Simulation summary

When a Zn atom (neighbours O at 1.90, 1.93, 1.98 and 2.03 Å; nearest metal Ga at 2.99 Å; 2.45 Å from the defect) at interstitial H (charge +1; as a hydroxyl; nearest metals Ga at 2.3 Å, Zn at 2.5 Å, Zn at 2.5 Å, In at 2.6 Å and Zn at 2.7 Å) in amorphous InGaZnO4 is calculated with HSE06 ΔSCF on r2SCAN geometries (remark: not checked against measurements; a learned potential made the glass; without the cell's charged background, about 0.2 eV higher per unit of positive charge), the Zn 2p binding energy relative to the average for zinc in the defect-free film is 0.05 eV.
When a Zn atom (neighbours O at 1.93, 1.94 and 2.02 Å; H at 1.65 Å; nearest metal Zn at 2.99 Å; 1.65 Å from the defect) at an O vacancy holding one H (charge -1; as H on metal; the missing O was bonded to 1 Ga and 2 Zn; nearest metals Zn at 2.0 Å, Zn at 2.0 Å, Ga at 2.1 Å, In at 2.6 Å and Ga at 3.3 Å) in amorphous InGaZnO_x (In/Ga/Zn molar ratio 5/1/3) is calculated with r2SCAN ΔSCF (remark: not checked against measurements; a learned potential made the glass; metals trap two of the electrons, and in HSE06 such forms are almost never as stable as charge +1; without the cell's charged background, about 0.2 eV higher per unit of positive charge), the Zn 2p binding energy relative to the average for zinc in the defect-free film is 0.18 eV.
When a Zn atom (neighbours O at 1.92, 1.96 and 1.98 Å; H at 1.68 Å; nearest metal Zn at 2.89 Å; 1.68 Å from the defect) at an O vacancy holding one H (charge -1; as H on metal; the missing O was bonded to 1 In and 2 Zn; nearest metals Zn at 1.9 Å, Zn at 1.9 Å, In at 2.5 Å, Zn at 3.0 Å and Ga at 3.1 Å) in amorphous In-Ga-Zn oxide (In:Ga:Zn = 1:1:4) is calculated with LAK ΔSCF on r2SCAN geometries (remark: not checked against measurements; a learned potential made the glass; metals trap two of the electrons, and in HSE06 such forms are almost never as stable as charge +1; includes a lasting rearrangement of the glass; without the cell's charged background, about 0.2 eV higher per unit of positive charge), the Zn 2p binding energy relative to the average for zinc in the defect-free film is 0.08 eV.
We ran PBEsol ΔSCF on r2SCAN geometries on a lithium interstitial (Li_i) in ZnO (charge +1, atom: Zn with 4 O at 1.90 to 2.05 Å and 1 Li at 2.40 Å, 2.4 Å from the defect) (remark: such values missed their lab check, which had only other elements) and found that its Zn 2p binding energy shift with respect to the pristine bulk is 0.69 eV.